Compound & Space group & System & Theory & Remark & Result \\
\hline
orthorhombic La$_{2}$Th$_{3}$ & Immm, no. 71 & - & r2SCAN+rVV10 & - & shear modulus 25.2 GPa; Young modulus 62 GPa \\
tetragonal SrYCuFeO$_{5}$ & P4/nmm, no. 129 & - & r2SCAN+U & - & bulk modulus B 142 GPa \\
triclinic Ca$_{4}$HfSi$_{4}$O$_{14}$·5H$_{2}$O & P1, no. 1 & - & r2SCAN+rVV10 & - & E$_{form}$ -2.43 eV atom⁻¹ \\
Mn3CuPo4 & P4/nmm & double counting: fixed, kelvin: 600 & r2SCAN+DMFT at 600 K with a fixed double counting & - & magnetic-ion character at the poorer band edge in DMFT, set to 0 if gapless or if a wide band determines the gap 0.00 % \\
cubic GdSc$_{3}$O$_{6}$ & Ia$\bar{3}$, no. 206 & - & r2SCAN & - & E$_{form}$ -3.78 eV atom⁻¹ \\
cubic V$_{2}$SiO$_{4}$ & Fd$\bar{3}$m, no. 227 & - & r2SCANh & - & computed smallest direct gap 2.79 eV; ρ 4.66 g/cc; energy above the lowest-energy combination of other phases -46 meV/atom \\
orthorhombic ordered Mg$_{0.5}$Zn$_{2.5}$Os & Amm2, no. 38 & - & r2SCAN & - & bulk modulus B 145 GPa \\
triclinic NiAl$_{2}$O$_{5}$ & P$\bar{1}$, no. 2 & - & r2SCAN+U & - & atomic volume 8.9 Å^3/atom \\
monoclinic La$_{2}$YCuO$_{5}$ & C2/m, no. 12 & - & r2SCAN & - & E$_{form}$ -3.12 eV atom⁻¹ \\
rhombohedral Fe$_{2}$Ir$_{3}$ & R$\bar{3}$m, no. 166 & - & r2SCAN & - & maximum on-site magnetic moment 3.08 Bohr magnetons; μ$_{0M}$ 0.00 T; magnitude of the spin polarization at the Fermi level 0.00 %; E(lowest non-FM order) − E(FM) -61 meV per magnetic atom \\
(10$\bar{1}$0)-oriented rhombohedral Th$_{3}$BiSb$_{3}$ surface & R3c, no. 161 & - & r2SCAN+rVV10 & may be polar & γ$_{surf}$ 1.14 J m⁻² \\
monoclinic Co$_{3}$Sn$_{3}$As$_{4}$ & P2$_{1}$/c, no. 14 & - & r2SCAN+rVV10 & - & E$_{form}$ -0.09 eV atom⁻¹ \\